{"formula": "bare anatase TiO2(101)", "case": "surface Ti atom (bonded to 6 O, and to O of the adsorbate; 1.4 Å below the adsorbate-free surface's top heavy atom) beside adsorbed atomic O, coverage 0.86 per nm²", "xc": "r2SCAN ΔSCF on r2SCAN+rVV10 geometries", "remark": "its calibration, in a metal, may not carry over; less sure for a transition metal in a compound", "core-level Ti 2p3/2 binding energy (from the vacuum level of the adsorbate-free surface, calibrated to one measured line) [eV]": 463.59}
{"formula": "bare C54-TiSi2(001)", "case": "surface Ti atom (bonded to H and 8 Si, and to C and Si of the adsorbate; level with the adsorbate-free surface's top heavy atom) beside reacted SiMe3(OMe) (split into C3H9Si (on Si and Ti) and CH3O (on Ti)), coverage 0.64 per nm²", "xc": "RPBE ΔSCF on r2SCAN+rVV10 geometries", "remark": "its lab check passed, but had no case like this; the thin slab distorts; the surface is metastable, as it has a lower form; its calibration, in a metal, may not carry over; other products may be lower", "core-level Ti 2p3/2 binding energy (from the Fermi level, calibrated to one measured line) [eV]": 453.84}